DFT results

AM05 gives In3Al2GaN6 (space group P31m) (remark: doubtful: it includes the strain energy of another functional's geometry) a mixing enthalpy with respect to P3m1 InGaN₂ and P3m1 InAlN₂ of -1.337 meV atom⁻¹.